We ran BEEF-vdW, on RPBE's structures on a (11-1) slab of Ti4CO5 (space group C2, no. 5) (slab: large) and found that its energy of adsorption E_ad of hydrogen at the BEEF-vdW level is -0.55 eV.